ordered CdS₀.₅Te₀.₅ [Pmn2₁], (100) facet, film thickness 13.1 Å by HSE06 => ionization potential 6.12 eV